Compound; Space group; Method; Result; measured
Ca3Y2MoO9; P-3m1; DFT-HSE06; "ρ_calc 4.097 g/cm3; average nearest-neighbor distance ⟨dNN⟩ 2.127 Å; lattice parameter a 5.946 Å; c 7.122 Å; average distance from the Ca site to its 12 nearest neighbors 2.951 Å"; -
InGaAlSe3; Cm, no. 8; r²SCAN+D3(BJ); "ρ_calc 4.708 g/cm3; average nearest-neighbor distance ⟨dNN⟩ 2.469 Å; lattice parameter a 16.85 Å; cell length b 3.835 Å; c 10.08 Å; lattice parameter β (conventional cell) 103.8 °"; -
ordered NaGaGe0.5Sn0.5; P-6m2, no. 187; DFT-r2SCAN; "ρ_calc 4.970 g/cm3; average nearest-neighbor distance ⟨dNN⟩ 2.856 Å; lattice parameter a 4.833 Å; c 6.222 Å; average distance from the Ga site to its 3 nearest neighbors 2.790 Å"; -
Ca2Al3GaTe8; C2; DFT-r2SCAN; "ρ_calc 4.292 g/cm3; average nearest-neighbor distance ⟨dNN⟩ 2.695 Å; lattice parameter a 10.05 Å; cell length b 9.599 Å; c 10.04 Å; lattice parameter β (conventional cell) 90.01 °"; -
ordered In0.5Al0.25Ga0.25S; P1, no. 1; DFT-r2SCAN; "ρ_calc 3.813 g/cm3; average nearest-neighbor distance ⟨dNN⟩ 2.436 Å; lattice parameter a 8.088 Å; cell length b 8.269 Å; c 10.53 Å"; -
Co4ZnIn3; P4/mmm, no. 123; DFT-r2SCAN; "ρ_calc 9.667 g/cm3; average nearest-neighbor distance ⟨dNN⟩ 2.602 Å; lattice parameter a 3.038 Å; c 12.01 Å; average distance from the In site to its 8 nearest neighbors 2.658 Å"; -
TiRuRhIn; F-43m; DFT-r2SCAN; "ρ_calc 9.864 g/cm3; average nearest-neighbor distance ⟨dNN⟩ 2.716 Å; lattice parameter a 6.273 Å; average distance from the In site to its 8 nearest neighbors 2.716 Å"; -
ordered PbMg0.5Zn0.5S2; Pm, no. 6; DFT-HSE06; "ρ_calc 4.716 g/cm3; average nearest-neighbor distance ⟨dNN⟩ 2.464 Å; lattice parameter a 6.229 Å; cell length b 4.012 Å; c 8.911 Å; lattice parameter β (conventional cell) 90.34 °"; -
PbGeSi; P-3m1, no. 164; DFT-r2SCAN; "ρ_calc 6.406 g/cm3; average nearest-neighbor distance ⟨dNN⟩ 2.508 Å; lattice parameter a 3.784 Å; c 12.88 Å; average distance from the Pb site to its 4 nearest neighbors 3.541 Å"; -
Cs2TiF2I4; C2/m, no. 12; DFT-r2SCAN; "ρ_calc 3.989 g/cm3; average nearest-neighbor distance ⟨dNN⟩ 2.552 Å; lattice parameter a 13.22 Å; cell length b 8.303 Å; c 8.069 Å; lattice parameter β (conventional cell) 126.2 °"; -
ordered TiP0.25As0.25Sb0.5; P2/m, no. 10; DFT-r2SCAN; "ρ_calc 5.948 g/cm3; average nearest-neighbor distance ⟨dNN⟩ 2.550 Å; lattice parameter a 6.437 Å; cell length b 3.685 Å; c 6.715 Å; lattice parameter β (conventional cell) 108.5 °"; -
BaGe2; P6/mmm, no. 191; DFT-r2SCAN; "ρ_calc 5.516 g/cm3; average nearest-neighbor distance ⟨dNN⟩ 2.913 Å; lattice parameter a 4.487 Å; c 4.879 Å; average distance from the Ge site to its 3 nearest neighbors 2.590 Å"; BaGe2 (orthorhombic BaSi2 type, Pnma): density = 5.14 g/cm³
Co4RuNiAl2; Cmmm, no. 65; DFT-PBEsol; "ρ_calc 8.260 g/cm3; average nearest-neighbor distance ⟨dNN⟩ 2.500 Å; lattice parameter a 5.072 Å; cell length b 7.041 Å; c 5.060 Å; average distance from the Ru site to its 12 nearest neighbors 2.526 Å"; -
LaH3; P6_3/mmc, no. 194; DFT-HSE06; "ρ_calc 4.832 g/cm3; average nearest-neighbor distance ⟨dNN⟩ 2.251 Å; lattice parameter a 3.972 Å; c 7.138 Å; average distance from the H site to its first coordination shell 2.518 Å"; LaH3 (cubic, Fm-3m): density = 5.36 g/cm³ (298 K)
NaAuCl4; C2/c; DFT-r2SCAN; "ρ_calc 3.841 g/cm3; average nearest-neighbor distance ⟨dNN⟩ 2.389 Å; lattice parameter a 12.84 Å; cell length b 4.172 Å; c 13.32 Å; lattice parameter β (conventional cell) 118.7 °"; -
Sr2AuZn; P2_1/m, no. 11; DFT-r2SCAN; "ρ_calc 5.982 g/cm3; average nearest-neighbor distance ⟨dNN⟩ 2.988 Å; lattice parameter a 6.295 Å; cell length b 4.522 Å; c 9.016 Å; lattice parameter β (conventional cell) 108.8 °"; -